DFT results

PBE predicts that NiLa2SiO6 (space group P4/mmm) has an a-axis lattice constant of 3.786 Å, a unit-cell parameter c of 7.804 Å, a ρ_calc of 6.837 g/cm³ and a mean nearest-neighbour distance of 1.990 Å. optB88-vdW predicts that WMo3Te8 (space group P-6m2) has a cell volume per atom of 27.3 Å^3/atom.